First-principles data

compound & system & functional & remark & result \\
\hline
m-zirconium dioxide & chlorine–fluorine defect pair (ClO–FO), charge -1, spin 1/2, on the O site with 3 Zr at a mean 2.09 Å and the O site with 3 Zr at a mean 2.09 Å, about C1 symmetry, nucleus: Zr with 5 O at 2.11 to 2.27 Å, 1 F at 2.35 Å and 1 Cl at 2.41 Å, 4.52 Å from the atom with the most spin & DD-PBE0 on HSE06 geometries & hardly checked against measurements for such a metal; this charge is never the stable one; much of the isotropic part may be the PAW potential's error; the isotropic part is numerically unsure by about 3 MHz; the orbital term is left out, and may be large; the isotropic part lacks core polarization & a$_{iso}$(⁹¹Zr) -7.15 MHz \\
rock-salt magnesium oxide & fluorine–gallium defect pair (FO–GaMg), charge +1, spin 1/2, about C4v symmetry, nucleus: Mg with 6 O at 2.07 to 2.11 Å, 4.24 Å from the atom with the most spin, mean of 4 alike & DD-PBE0 on HSE06 geometries & this charge is never the stable one; the isotropic part lacks core polarization & A$_{iso}$(²⁵Mg) -4.32 MHz; axial component b of the ²⁵Mg hyperfine tensor (A$_{∥}$ = A$_{iso}$ + 2b) -0.31 MHz \\
clean Mo(110) & band of the antisymmetric C-H stretch of CH3 bonded to C (one mode per cell) at the reacting site before the step Et* → CH2=CH2* + H* (earlier: Et is adsorbed alone), supercell cross-section 1.1 nm² & rev-vdW-DF2 & such values missed their lab check in r2SCAN+rVV10 & harmonic frequency ω 3026 cm^-1 \\
Al(CH$_{3}$)$_{2}$F* → Al(CH$_{3}$)F* + CH$_{3}$* on Al-terminated Ni$_{2}$Al$_{3}$(10$\bar{1}$1) & - & harmonic transition-state theory on RPBE//rev-vdW-DF2 & - & log10 of the rate constant of the forward reaction in s⁻¹ at 200 °C 8.1; log10 of the rate constant of the forward reaction in s⁻¹ at 300 °C 8.8; log10 of the rate constant of the forward reaction in s⁻¹ at 400 °C 9.3; log10(k$_{rev}$/s⁻¹) at 300 °C, per site at unit coverages 6.7; log10 of the reactive sticking coefficient at 300 °C 0.0 \\